SevenNet-l3i5 (machine-learned potential) gives indium copper oxide (InCu$_3$O$_2$) (space group No. 64) a Voigt–Reuss–Hill shear modulus of 6.92 GPa, a VRH-averaged elastic modulus E of 19.85 GPa, a VRH Poisson's ratio of 0.435, a longitudinal sound speed in the polycrystalline material of 3.166 km s⁻¹, a polycrystalline transverse sound velocity of 1.075 km s⁻¹ and a Debye temperature from elastic constants of 145.7 K.

OFR2 gives a neutral Pt monovacancy (V$_{Pt}$) (5-fold site) in intermetallic La$_2$Pt$_3$AgSn$_4$ (space group No. 115) (30 atoms/cell) an average DOS within approximately ±0.4 eV of the Fermi level of 0.486 states/eV per atom.